Calculated properties

- AgPbSeF in P4/nmm, #129, (001)-plane biaxial strain: +1%: TASK calculated smallest valence-to-conduction band gap at the same k-point 2.476 eV
- Ba6Ni5O15 in R32: GGA-PBEsol atomic volume 13.6 Å³/atom
- ZnGaSnSb3 in Imm2, #44: GGA-PBEsol formation energy -0.02 eV/atom
- AgZnTe2 in Fdd2, #43: LDA density of electronic states g(E) within roughly 0.4 eV on either side of the Fermi level 0.574 states/eV per atom
- Hf4ZrSe10, sheet, +3% biaxial strain in its plane: MACE-MPA-0 (machine-learned potential) energy relative to the unstrained structure 16.79 meV per atom, average in-plane stress (tensile positive) 2.025 N/m
- CuAgO3 in C2, #5: r²SCAN calculated smallest valence-to-conduction band gap at the same k-point 0.564 eV
- FeMn2TiO6 in R3: GGA-PBEsol magnetization M 0.60 μB/atom
- Sr2Al2O5 in Immm: DD-RSH-CAM calculated smallest valence-to-conduction band gap at the same k-point 6.219 eV